{"formula": "Zr6SeS3", "sg": "Amm2", "xc": "r2SCAN+D3(BJ)", "formation energy [eV/atom]": -1.4}
{"formula": "SrTa2O6", "sg": "No. 123", "xc": "DFT (r2SCAN)", "formation energy [eV/atom]": -3.3}
{"formula": "K2CaH3F", "sg": "No. 71", "xc": "hybrid DFT (HSE06)", "formation energy [eV/atom]": -1.1}
{"formula": "Ta2NbC2N", "sg": "No. 8", "xc": "DFT (r2SCAN)", "formation energy [eV/atom]": -0.7}
{"formula": "Ga3Al", "sg": "Pm-3m", "xc": "rSCAN", "formation energy [eV/atom]": 0.1}
{"formula": "NbTi2Se6", "sg": "R-3", "xc": "DFT (LDA)", "remark": "doubtful: it includes the strain energy of another functional's geometry", "formation energy [eV/atom]": -1.0}
{"formula": "Sr2Cd4AlInSi2", "sg": "No. 5", "xc": "hybrid DFT (HSE06)", "formation energy [eV/atom]": -0.3}
{"formula": "La2NiSn", "sg": "R3m", "xc": "DFT (r2SCAN)", "formation energy [eV/atom]": -0.5}
{"formula": "SrMgZnGa2", "sg": "No. 119", "xc": "PET-OMat-S (machine-learned potential)", "formation energy [eV/atom]": -0.3}
{"formula": "HfNi2Si2", "sg": "No. 139", "xc": "DFT-PBEsol", "formation energy [eV/atom]": -0.8}
{"formula": "RuMo3C2N2", "sg": "No. 164", "xc": "hybrid DFT (HSE06)", "remark": "doubtful: it includes the strain energy of another functional's geometry", "formation energy [eV/atom]": -0.2}
{"formula": "CsKRb2Li4Te4", "sg": "I4mm", "xc": "DFT (r2SCAN)", "formation energy [eV/atom]": -1.3}
{"formula": "Pt3S4Se2", "sg": "No. 12", "xc": "MS-B86bl", "remark": "doubtful: it includes the strain energy of another functional's geometry", "formation energy [eV/atom]": -0.3}
{"formula": "Y4SbS3", "sg": "I4/mmm", "xc": "DFT (r2SCAN)", "formation energy [eV/atom]": -2.0}
{"formula": "YZn2GaAl", "sg": "Imm2", "xc": "DFT (r2SCAN)", "formation energy [eV/atom]": -0.5}
{"formula": "La3Au3SbAs2H3", "sg": "No. 146", "xc": "DFT-PBEsol", "formation energy [eV/atom]": -0.8}
{"formula": "Zr4C5", "sg": "I4/m", "xc": "MACE-MPA-0 (machine-learned potential)", "formation energy [eV/atom]": -0.1}
{"formula": "HfNbSnS6", "sg": "No. 146", "xc": "r2SCAN+D3(BJ)", "formation energy [eV/atom]": -1.2}
{"formula": "Mo2RuNi", "sg": "Pmm2", "xc": "PET-OMat-S (machine-learned potential)", "formation energy [eV/atom]": 0.0}
{"formula": "Cs6OTe2", "sg": "No. 164", "xc": "optPBE-vdW", "formation energy [eV/atom]": -1.2}
{"formula": "KNbS3", "sg": "No. 38", "xc": "PET-OMAD-S (machine-learned potential)", "formation energy [eV/atom]": -1.0}
{"formula": "Pt3B", "sg": "No. 182", "xc": "DFT (r2SCAN)", "formation energy [eV/atom]": -0.2}
{"formula": "InB3N3As", "sg": "No. 156", "xc": "DFT (r2SCAN)", "formation energy [eV/atom]": -0.1}
{"formula": "LiTa3O8", "sg": "No. 8", "xc": "DFT-PBEsol", "formation energy [eV/atom]": -2.8}
{"formula": "beta-TaNO", "sg": "No. 14", "xc": "DFT (LDA)", "formation energy [eV/atom]": -2.3}
{"formula": "MgZn2PBr3", "sg": "Pm", "xc": "DFT-PBEsol", "formation energy [eV/atom]": -0.9}
{"formula": "LiZn2GaAl", "sg": "I-4m2", "xc": "AM05", "formation energy [eV/atom]": 0.0}
{"formula": "MgBeZn4Se2Te4", "sg": "No. 8", "xc": "r2SCAN+D3(BJ)+SOC", "formation energy [eV/atom]": -0.7}
{"formula": "BaRhZn2", "sg": "No. 166", "xc": "DFT (r2SCAN)", "formation energy [eV/atom]": -0.4}
{"formula": "Hf2SnS2Se4", "sg": "P3m1", "xc": "rVV10", "formation energy [eV/atom]": -1.0}
{"formula": "CaMgAu2Ga", "sg": "No. 119", "xc": "r2SCAN+SOC", "remark": "doubtful: it includes the strain energy of another functional's geometry", "formation energy [eV/atom]": -0.7}
{"formula": "Ta3MoSi2", "sg": "Cmmm", "xc": "DFT (LDA)", "remark": "doubtful: it includes the strain energy of another functional's geometry", "formation energy [eV/atom]": -0.2}